At the r2SCAN meta-GGA level, the (110) surface of Tb5Zn4Tl (P4/mmm) shows a NH3 adsorption energy ΔE_ads in the molecular state from r2SCAN of -1.06 eV.

According to r2SCAN meta-GGA, the (1 1 0) surface of MgHgZn2S4 (No. 121) has a γ_surf of 0.49 J/m^2.

According to r2SCAN meta-GGA, the (0 1 1) surface of SnMo5O8 (No. 14) (remark: on (011), next to Mo and O) has a r2SCAN activation energy for dissociation of adsorbed H2 of 0.41 eV, a r2SCAN E_act for surface dissociation of H2 (gas-phase initial state) of 0.186 eV, a r2SCAN final-state (FS) energy of H2 split into neighbouring adsorbates of -0.62 eV and a H2 dissociation TS energy (r2SCAN) of 0.19 eV.

At the r2SCAN+rVV10 level, InTeS (No. 14) shows a shear modulus of elasticity of 9 GPa and a Young's modulus of 23 GPa.

According to derived from HSE06, and from the study of doping limits (r2SCAN, against HSE06's band edges), Li4Sn3S8 (R-3m) has a width of the Fermi-level window between the doping limits of 0.75 eV.

According to DD-r2SCANH with spin-orbit coupling, beta-GeS2 has a DD-r²SCANH direct–fundamental gap difference Eg,dir − Eg of 0.00 eV.

According to PET-MAD, by heating in classical dynamics, CaNbO3 (No. 62) (temperature: 1600) has a temperature of the first symmetry change of the time-averaged structure in molecular dynamics with a universal interatomic potential of 1450 K.

At the r2SCAN+U level, MgNiO2 (No. 123) shows a shear modulus of elasticity of 124 GPa and a Young's modulus of 305 GPa.

According to HSE06 hybrid DFT, BaCu2SnSe4 (Ama2) has a calculated lowest direct bandgap of 1.54 eV and a calculated E_gap with SO coupling of 1.47 eV. Experiment gives it a band gap of 1.72 eV (orthorhombic).

According to r2SCAN meta-GGA, the (1 0 0) surface of Bi2O2Te (No. 139) (remark: on (100), O next to Bi, H to O) has a r2SCAN activation energy for dissociation of adsorbed H2O of 0.35 eV, a H2O dissociation TS energy (r2SCAN) of -0.242 eV and a r2SCAN final-state (FS) energy of H2O split into neighbouring adsorbates of -0.37 eV.

At the r2SCAN+rVV10 level, BaCr2O4 (No. 11) shows an enthalpy of formation of -2.66 eV atom⁻¹.

According to r2SCAN meta-GGA, SmCrO3 (Pnma) has a mass per unit volume of 7.37 g cm⁻³ and a formation energy ΔEcp relative to the most competing phases of -99 meV atom⁻¹. Measurements on SmCrO3 (Pnma) find a density of 7.352 g/cm³ (perovskite, from unit-cell volume).

According to r2SCAN meta-GGA, PaVO5 (C2/c) has a shear modulus of elasticity of 24 GPa and a Young's modulus of 58 GPa.

According to HSE06 hybrid DFT, MgCdZn2S4 (No. 121) has a calculated E_gap of 3.22 eV.

According to r2SCAN meta-GGA, a neutral Ge vacancy in AlGe (P21/c) has a formation energy of a vacancy of the most electronegative species of 2.06 eV and a vacancy-induced change in total magnetic moment of 0.00 Bohr magnetons.

According to r2SCAN meta-GGA, Hf2Ti2C3 (No. 12) has a total magnetic moment per atom of 0.00 μB/atom.

At the r2SCAN meta-GGA level, Ag2InGaO4 (No. 164) shows an enthalpy of formation of -1.28 eV atom⁻¹.

At the an optimally tuned hybrid (PBE-based) level, spinel CdAl2O4 (Fd-3m) shows an optimally tuned αSR of 31.0 % and a spread Ω of the Wannier function used in the optimal tuning of 0.94 Å².

At the r2SCAN meta-GGA level, the (0 6 1) surface of NdCoSi2 (No. 63) (spin-paired calculation) shows a vacuum work function of 3.79 eV.

At the HSE06 hybrid DFT level, Cu2HgSiSeS3 (Cm) shows a calculated lowest direct bandgap of 1.42 eV and a calculated E_gap with SO coupling of 1.42 eV.

According to r2SCAN meta-GGA, the (01-15) surface of MnCo2Ga4 (No. 166) has a vacuum work function of 4.56 eV.

At the r2SCAN+rVV10 level, the (3-2-12) surface of Lu3Pt4 (No. 148) shows a γ_surf of 1.71 J/m^2.

At the HSE06 hybrid DFT level, SrAg2SiSe4 (No. 23) shows a calculated lowest direct bandgap of 1.34 eV.

At the r2SCAN+U+rVV10 level, TiSiO3 (No. 12) shows an enthalpy of formation of -2.89 eV atom⁻¹.

According to RPA, on RPBE's structures, the (1 0 0) surface of CaCo2Si3 (No. 63) has a RPA adsorption energy of CO of -1.49 eV.

According to r2SCAN meta-GGA, the (110) surface of Cs2CdTe2 (Ibam) has a γ_surf of 0.15 J/m^2.

At the an optimally tuned hybrid (PBE-based, with a spin-orbit correction) level, Mg2CdZn2Se5 (No. 44) shows a calculated lowest direct band gap minus fundamental band gap from the optimally tuned hybrid of 0.00 eV.

According to r2SCAN+rVV10, Pb15CoTe24 (No. 1) has a mass per unit volume of 7.67 g cm⁻³, a formation energy ΔEcp relative to the most competing phases of 102 meV atom⁻¹ and a cohesive energy of the solid of 3.07 eV atom⁻¹.

At the r2SCAN meta-GGA level, BaCaFeN2 (No. 12) shows a bulk modulus B of 57 GPa.

According to r2SCAN meta-GGA, Nb4MoSe10 (R3m) has a Wulff shape elongation of 1 and a percentage area of the main crystallographic form in the equilibrium habit of 89 %.

According to HSEsol, Cs16Hg7ZnI8Br24 (Cm) has a total magnetic moment per atom of 0.00 μB/atom.

According to the study of a defect (r2SCAN, against HSE06's band edges), a Cl interstitial in Cu2In2SeS3 (No. 5) has a ΔEf of the defect at midgap under optimal growth conditions for its formation of 2.65 eV and an interstitial formation energy at mid-gap (elemental reference) of 1.33 eV.